DFT results

PET-MAD-S 1.6 (machine-learned potential) run on YZr2Pt2Rh (space group I4mm, #107) (remark: doubtful: the cell and its end members may not have kept one structure) finished: mixing enthalpy with respect to P4/mmm YZr2Rh3 and P4/mmm YZr2Pt3 = -6.086 meV atom⁻¹